r2SCAN+rVV10 gives α-PbO2-type TiO2 with 1 La for Ti and 1 Cl for O in 16 formula units (lowest arrangement found, stress-free, space group P1) (remark: not checked against measurements; the α-PbO2-type cell is partly reconstructed; the α-PbO2-type cell's phonons weren't tested) an average bond length at the Ti sites of 1.926 Å, an effective number of neighbours coordinating titanium of 5.1, an average bond length at the La sites of 2.416 Å and an effective number of neighbours coordinating lanthanum of 6.8.